We ran rev-vdW-DF2 on LiSnP (P63mc) and found that its energy of formation is -0.3 eV per atom.

When monoclinic Zr<sub>3</sub>Lu<sub>2</sub>O<sub>9</sub> (C2, #5) is calculated with r2SCAN meta-GGA, the net moment is 0.0 μB per atom.